DFT results

Compound & Space group & Case & Functional & Remark & Result \\
\hline
Ca6RhAg2 & P-62m & - & r2SCAN & - & Tc (μ* = 0.10) 0.00 K; Tc (μ* = 0.16) 0.00 K \\
Sm3AlC & Pm-3m, no. 221 & electrons as charge carriers & r2SCAN+SOC & The undoped crystal's own electrons and holes change the coefficient by 10 μV/K or more up to 10²¹ per cm³ at 300 K, up to 10²¹ at 600 K and up to 10²¹ at 900 K, and the second set's often at heavier doping and lower temperature too. Those values, of which some even have their sign reversed, hang on the overlap, and on giving electrons and holes the same relaxation time. r2SCAN can close a real gap & thermoelectric power (TEP) at 900 K with doping of 1e+18 per cubic centimetre 16 μV/K; thermoelectric power (TEP) at 900 K with doping of 1e+19 per cubic centimetre 16 μV/K; thermoelectric power (TEP) at 900 K with doping of 1e+20 per cubic centimetre 9 μV/K; thermoelectric power (TEP) at 900 K with doping of 1e+21 per cubic centimetre -49 μV/K \\
Ta9VO25 & I-4 & electrons & HSE06+SOC & - & thermoelectric power (TEP) at 600 K with doping of 1e+18 per cubic centimetre -648 μV/K; thermoelectric power (TEP) at 600 K with doping of 1e+19 per cubic centimetre -450 μV/K; thermoelectric power (TEP) at 600 K with doping of 1e+20 per cubic centimetre -250 μV/K; thermoelectric power (TEP) at 600 K with doping of 1e+21 per cubic centimetre -67 μV/K \\
Ba2GaSnAs & P2_1/m, no. 11 & - & r2SCAN+rVV10 & may be too low, without LO-TO splitting & maximum phonon frequency 269 cm-1 \\
Na2ZnSi2O6 & Fdd2, no. 43 & absolute temperature 600 K & r2SCAN & - & phonon thermal conductivity in the a direction inside one 100 nm grain 1.7 W/(m·K); b-axis lattice thermal conductivity of a single 100 nm grain 1.3 W/(m·K); lattice thermal conductivity along the c axis within a single 100 nm grain 1.6 W/(m·K) \\
Rb2(OH)Br & P2_1/m, no. 11 & electrons as charge carriers & HSE06+SOC & - & maximum PF/τ at 300 K 2.6 ×10¹⁰ W/(m K² s); maximum PF/τ at 600 K 7.3 ×10¹⁰ W/(m K² s); maximum PF/τ at 900 K 13 ×10¹⁰ W/(m K² s) \\
Li5NCl2 & R-3m, no. 166 & absolute temperature 300 K & r2SCAN & - & cutoff frequency for 50% of the phonon heat transport 100 cm-1; cutoff frequency for 90% of the phonon heat transport 238 cm-1 \\
Ag2FeScO4 & P-3m1 & at 300 K & r2SCAN+U & - & phonon thermal conductivity 20 W/(m·K); isotope-pure lattice thermal conductivity (LTC) 20 W/(m·K); lattice thermal conductivity at a crystallite size of 100 nm 12 W/(m·K); thermal diffusivity α (lattice only) 7.6 mm²/s; heat capacity at constant volume (Cv) 2.55 MJ/(m³ K); specific-heat-weighted anharmonic phonon linewidth in percent of frequency 2.2 \\
K4Na2TeO6 & P2_1/c, no. 14 & - & r2SCAN & - & average on-site harmonic force constant for potassium 54 N/m; average on-site harmonic force constant for sodium 72 N/m; average on-site harmonic force constant for tellurium 668 N/m; average on-site harmonic force constant for oxygen 164 N/m \\
Sr2PN3 & Cmce, no. 64 & electrons as charge carriers & HSE06+SOC & - & thermoelectric power (TEP) at 300 K with doping of 1e+18 per cubic centimetre -437 μV/K; thermoelectric power (TEP) at 300 K with doping of 1e+19 per cubic centimetre -247 μV/K; thermoelectric power (TEP) at 300 K with doping of 1e+20 per cubic centimetre -112 μV/K; thermoelectric power (TEP) at 300 K with doping of 1e+21 per cubic centimetre -38 μV/K \\
CaPd2Si2 & I4/mmm & - & r2SCAN & - & one-dimensional rms displacement of Ca atoms at 0 K 0.050 Å; one-dimensional rms displacement of Pd atoms at 0 K 0.038 Å; one-dimensional rms displacement of Si atoms at 0 K 0.050 Å \\
InSbO4 & P2_1/c, no. 14 & - & r2SCAN+SOC & - & intrinsic S at 900 K -790 μV/K \\
MgHgZn2Se4 & I-42m, no. 121 & electrons as charge carriers & r2SCAN+SOC & - & thermoelectric power (TEP) at 600 K with doping of 1e+18 per cubic centimetre -332 μV/K; thermoelectric power (TEP) at 600 K with doping of 1e+19 per cubic centimetre -153 μV/K; thermoelectric power (TEP) at 600 K with doping of 1e+20 per cubic centimetre -48 μV/K \\
La2AgP2O & C2/m, no. 12 & - & r2SCAN+SOC & The undoped crystal's own electrons and holes change the coefficient by 10 μV/K or more up to 10¹⁹ per cm³ at 600 K and up to 10²⁰ at 900 K, and the second set's often at heavier doping and lower temperature too. Those values hang on the gap, and on giving electrons and holes the same relaxation time. r2SCAN usually makes a gap too narrow. HSE06 gives these bands a gap of 0.57 eV & intrinsic electron or hole concentration at 300 K 3.1e+16 cm^-3; intrinsic electron or hole concentration at 600 K 2.5e+18 cm^-3; intrinsic electron or hole concentration at 900 K 1.4e+19 cm^-3 \\
SrCu(SeO3)2 & C2/c, no. 15 & - & r2SCAN & - & vibrational free energy at 50 K 63 meV per atom; vibrational free energy at 100 K 60 meV per atom; vibrational free energy at 200 K 48 meV per atom; vibrational free energy at 298 K 27 meV per atom; vibrational free energy at 600 K -72 meV per atom; vibrational free energy at 1000 K -260 meV per atom \\
Gd3CuSnS7 & P6_3, no. 173 & absolute temperature 300 K & r2SCAN & - & phonon thermal conductivity 1.1 W/(m·K); isotope-pure lattice thermal conductivity (LTC) 1.1 W/(m·K); lattice thermal conductivity at a crystallite size of 100 nm 0.88 W/(m·K); thermal diffusivity α (lattice only) 0.65 mm²/s; heat capacity at constant volume (Cv) 1.75 MJ/(m³ K); specific-heat-weighted anharmonic phonon linewidth in percent of frequency 2.2 \\